DFT results

r2SCAN run on CuPmOSe (P4/nmm) (remark: 4f moments left out) finished: net magnetization = 0.00 μ_B/atom
r2SCAN run on PtRhLa2P2 (P-6m2) finished: net magnetization = 0.00 μ_B/atom
r²SCAN+rVV10 run on Cs2GeTeSe2 (C2/m) finished: net magnetization = 0.00 μ_B/atom
r2SCAN run on La2Si2O7 (C2/m) finished: net magnetization = 0.00 μ_B/atom
PBEsol run on low-temperature monoclinic BiPO4 finished: net magnetization = 0.00 μ_B/atom
r²SCAN+rVV10 run on LaTlGeCl6 (P3) finished: net magnetization = 0.00 μ_B/atom
r2SCAN run on BeCuSe2 (P-4m2) finished: net magnetization = 0.00 μ_B/atom
r²SCAN+rVV10 run on LuOI (P4/ncc) finished: net magnetization = 0.00 μ_B/atom
r²SCAN+D4 run on Si2AsPCl2 (Pm) finished: net magnetization = 0.00 μ_B/atom
r²SCAN+rVV10 run on Ac2H (R3m) finished: net magnetization = 0.17 μ_B/atom
r2SCAN run on SnCaLiN (I4mm) finished: net magnetization = 0.00 μ_B/atom
r2SCAN run on PtB8O6 (P-3) finished: net magnetization = 0.00 μ_B/atom